Calculated properties

RPBE on rescaled rev-vdW-DF2 geometries predicts that Ag in place of one Al atom 4.2 Å below the Al/Ni-terminated NiAl(110) surface (remark: the same calculation in rev-vdW-DF2 missed its lab check on pure metals) has a substitution energy of Ag for Al relative to bulk Ag and bulk Al of 1.68 eV.

BEEF-vdW on rescaled rev-vdW-DF2 geometries gives substitutional W at the Ni site 3.8 Å below the Si-terminated NiSi<sub>2</sub>(111) surface (remark: the same calculation in rev-vdW-DF2 missed its lab check on pure metals) a W-for-Ni substitutional energy E<sub>subst</sub> (reference states: pure solid W, pure ferromagnetic solid Ni) of 2.25 eV.

r²SCAN+rVV10 on rescaled rev-vdW-DF2 geometries gives Sb in place of one Mo atom 2.4 Å below the Si-terminated Mo3Si(110) surface (remark: the same calculation in rev-vdW-DF2 missed its lab check on pure metals; metastable, as a structure with a displaced host atom lies over 1 eV lower) a formation energy of substitutional Sb at the Mo site relative to SbH<sub>3</sub>(g) − 3/2 H<sub>2</sub>(g) and Mo(s) of 1.94 eV and an E<sub>segr</sub> from a like site at 4.1 Å depth to this site (negative if exothermic) of 0.13 eV.

rev-vdW-DF2 predicts that a substitutional aluminum impurity on a host site 0.7 Å below the stepped (211) face of rhodium (remark: this method missed its lab check on pure metals) has a substitution energy of Al for Rh relative to bulk Al and bulk Rh of -2.31 eV and an E<sub>segr</sub> from a like site at 4.5 Å depth to this site (negative if exothermic) of -0.67 eV.